Calculated properties

PET-OMAD-S (machine-learned potential) run on Sr2Zn4Ga3Ge in C222, neutral Zn vacancy (site 2 of 3), 30-atom cell, from the pure elements finished: ΔEf = 1.15 eV
optPBE-vdW run on ScTeS in Cmcm, Te_Sc× defect, 36-atom cell, from the pure elements (remark: doubtful: it includes the strain energy of another functional's geometry) finished: ΔEf = 5.04 eV